First-principles data

Calculations on the recoil ejection of Si from the surface of clean Si(100) surface with the p(2×2) buckled-dimer reconstruction (outward impulse perpendicular to the surface on the uppermost Si atom with 3 Si–Si bonds to the slab, recoil energy 8.431 eV, 0 K cell of area 1.18 nm², single simulation) with r²SCAN molecular dynamics yield a force pulling the Si back (at 76.47 fs) of 0.61 eV/Å, a force pulling the Si back (at 93.85 fs) of 0.39 eV/Å and a force pulling the Si back (at 112.26 fs) of 0.21 eV/Å.